At the r²SCAN+SOC level, VMoN2 (P-6m2) (remark: doubtful: it includes the strain energy of another functional's geometry) shows a heat of formation of -0.86 eV/atom. At the DFT (LDA) level, Al2 Ta1 Ti1 (P4/mmm) shows a heat of formation of -0.33 eV/atom. At the PBEsol+D3(BJ) level, KS3Br (R3m) shows a heat of formation of -0.49 eV/atom. At the DFT (r2SCAN) level, Mg1 Pd3 (I4/mmm) shows a heat of formation of -0.47 eV/atom. According to SCAN, C2 Si1 Zr1 (R3m) (remark: doubtful: it includes the strain energy of another functional's geometry) has a heat of formation of -0.08 eV/atom. According to PET-OMat-S (machine-learned potential), Ir2RhAg (P3m1) has a heat of formation of 0.15 eV/atom. According to PET-OMAD-S+D3(BJ) (machine-learned potential), GaBNAs (P-6m2) has a heat of formation of 0.18 eV/atom. According to DFT-PBEsol, B2NP (P3m1) has a heat of formation of -0.34 eV/atom. At the PET-OMAD-S (machine-learned potential) level, Ba3 Mg1 S4 (Pm-3m) shows a heat of formation of -1.75 eV/atom. At the PBE+D4 level, HgZnS2 (P3m1) shows a heat of formation of -0.51 eV/atom. According to DFT-PBEsol, La1 Ru1 Si3 (I4mm) has a heat of formation of -0.77 eV/atom. According to DFT-PBEsol, B1 zinc monoselenide has a heat of formation of -0.41 eV/atom. Experiment gives ZnSe (F-43m) a formation enthalpy of -163.2 kJ/mol, or -0.8457 eV/atom (298 K). At the MACE-MPA-0 (machine-learned potential) level, Rb1 S2 Sc1 (R-3m) shows a heat of formation of -1.72 eV/atom. According to PET-OMat-S (machine-learned potential), C1 Mo1 W1 (P3m1) has a heat of formation of -0.08 eV/atom. According to DFT-PBEsol, Al1 As1 Ga2 P2 (P3m1) has a heat of formation of -0.41 eV/atom. At the DFT-PBEsol level, zinc-blende TaN (F-43m) shows a heat of formation of -0.79 eV/atom. Experiment gives TaN (phase not stated) a formation enthalpy of -58.2 kcal/mol (298 K). According to AM05, Au2 Pt1 Sc3 (P-3m1) has a heat of formation of -0.95 eV/atom. According to PW91, Al3 N1 Sb2 (I-4m2) has a heat of formation of -0.18 eV/atom. At the DFT-PBEsol level, La3ZnAg2 (P-3m1) shows a heat of formation of -0.24 eV/atom. According to DFT (LDA), Pt2TeS (Fmmm) (remark: doubtful: it relaxed to a cell whose proportions differ from the given one's by over 8%) has a heat of formation of -0.20 eV/atom. At the DFT (r2SCAN) level, N3 Ti1 W2 (P-6m2) shows a heat of formation of -0.82 eV/atom. According to DFT-PBE, Nb2CN (P-6m2) (remark: doubtful: it includes the strain energy of another functional's geometry) has a heat of formation of -0.86 eV/atom. At the DFT-PBE level, N1 Ti1 W1 (P4/nmm) shows a heat of formation of -0.26 eV/atom. At the DFT (LDA) level, B4P3N (P-43m) shows a heat of formation of -0.42 eV/atom. At the DFT (r2SCAN) level, Al2 As1 P1 (R-3m) shows a heat of formation of -0.32 eV/atom. At the DFT-PBE level, Ag1 Cu2 Rh1 (P3m1) shows a heat of formation of 0.13 eV/atom. According to SevenNet-0 (machine-learned potential), TiHfCN (P4/mmm) has a heat of formation of -1.43 eV/atom. At the PET-OMAD-S (machine-learned potential) level, Ba1 Ca3 S4 (Pm-3m) shows a heat of formation of -2.09 eV/atom. At the DFT (r2SCAN) level, Br1 K1 O3 (R3m) (remark: doubtful) shows a heat of formation of -0.73 eV/atom. Measurements on Br1 K1 O3 (R3m) find a formation enthalpy of -360.2 kJ/mol, or -0.7466 eV/atom (298 K). At the PET-OMat-S (machine-learned potential) level, C3 Hf1 Ti2 (P-3m1) shows a heat of formation of -0.88 eV/atom. At the DFT-PBEsol level, Nb3Sb (Pm-3n) shows a heat of formation of -0.34 eV/atom. At the AM05 level, Al1 P2 (P6/mmm) shows a heat of formation of 0.28 eV/atom.